DFT results

(100) NiFe surface in C2/m, film 4.1 angstroms in thickness; PBEsol; net magnetic moment μ: 1.8 Bohr magnetons per atom
(010) FeNiF4 surface in Cmmm, film 13.4 angstroms in thickness; PBEsol; net magnetic moment μ: 1.0 Bohr magnetons per atom
Fe, (001)-oriented film, approximately 14 Å thick, with Cu on the outermost Fe sites; r²SCAN; net magnetic moment μ: 2.0 Bohr magnetons per atom
SrMn2P2 in P-3m1; r²SCAN; net magnetic moment μ: 1.0 Bohr magnetons per atom